Computed values

Formula  Symmetry  System  Method  Remark  Result  experiment
HfBr2  -  sheet  PBEsol  -  effective mass of electrons 0.33 m_0  -
monoclinic WVO₄  P2₁/c  ferromagnetic configuration  r2SCAN  -  density of states N(E) averaged over approximately E_F ± 0.4 eV 0.317 states/eV per atom; spin polarisation near the Fermi level 54.75 %; max. atomic spin moment m_s 2.015 μB  -
HfTi3O8  Immm  +2.25% biaxial strain in the (001) plane  PET-OMat-S (machine-learned potential)  -  atomic volume 11.6 Å³ per atom  -
rhombohedral Sr₂NCl  R3̄m  -3% (0001) biaxial strain  LAK  -  computed E_g (direct) 2.186 eV  -
rhombohedral Cd₅Se₂Te₃  R3m  -  PBE  -  atomic volume 33.8 Å³ per atom  -
cubic Ba₃CaBr₈  Pm3̄m  -  PBE  -  E_form -2.27 eV per atom  -
tetragonal HfSe₂  I4̄2d  -  PET-OMat-S (machine-learned potential)  -  atomic volume 35.3 Å³ per atom  -
hexagonal Cr₂SbP₂  P6₃/mmc  -  vdW-DF2  doubtful: it includes the strain energy of another functional's geometry  E_form 0.53 eV per atom  -
hexagonal GdZnPb  P6₃/mmc  -  PBEsol  -  magnetic moment 2.38 μB/atom  -
trigonal TaWMoP₃  P3m1  ε_[0001] = +4.5%, uniaxial  rSCAN  doubtful: the k-mesh, or the interpolation on it, may be too coarse  density of states N(E) averaged over approximately E_F ± 0.2 eV 0.416 states/eV per atom  -
orthorhombic NbMoAl₄  F222  -  LDA  doubtful: it includes the strain energy of another functional's geometry  E_form -0.15 eV per atom  -
HfO2  P42/nmc  +2% biaxial strain in the (001) plane  PBE0@PBE  -  computed E_g (direct) 6.985 eV  unstrained HfO2 (phase not stated): smallest direct gap 5.9 eV
orthorhombic SnPb₂S₃  Immm  ε_biax = +4.5% in the (001) plane, all other strains zero  PBE  -  wavenumber of the lowest-lying optical phonon at the Brillouin zone centre (negative if imaginary) -116.4 cm⁻¹  -
CsCl-type RhAl  -  -  RPBE  -  atomic volume 13.8 Å³ per atom  -
orthorhombic ZrTi₃Si₂Ge₂  Pmm2  -  PET-OMat-S (machine-learned potential)  without LO-TO splitting  highest optical phonon frequency at Γ 343 cm⁻¹  -
Ga5AlN3Sb3  Pm  +2% biaxial strain in the (010) plane  revPBE  doubtful  density of states N(E) averaged over approximately E_F ± 0.4 eV 0.145 states/eV per atom  -
orthorhombic VO₂  Pmc2₁  cell parameters taken from MnO₂  PBE  -  nearest-neighbor distance averaged over all atoms 1.837 angstrom; average V-site bond length (6 nearest neighbors) 1.932 angstrom  -
monoclinic HfTaSi₃Ge  Cm  -  r2SCAN  -  density of states N(E) averaged over approximately E_F ± 0.4 eV 0.375 states/eV per atom  -
Sr2ZrTiO6  P4mm  -  PBEsol  -  atomic volume 13.1 Å³ per atom  -
rhombohedral AgCr₁₁O₁₇  R3m  -  PBE+U  -  magnetic moment 1.14 μB/atom  -
ScTaInC  P63mc  -  PET-OMAD-S (machine-learned potential)  -  E_form -0.62 eV per atom  -
Mg3Cd3S5Se  P3m1  +2.25% shear strain between [1-100] and [11-20]  HSE06@PBE  -  computed E_g (direct) 2.490 eV  -
tetragonal Al₂AsSb  P4/mmm  at 1 GPa  r2SCAN  without LO-TO splitting  highest optical phonon frequency at Γ 285 cm⁻¹  -
orthorhombic SrVP₂  Cmce  -  PBEsol  -  atomic volume 21.6 Å³ per atom  -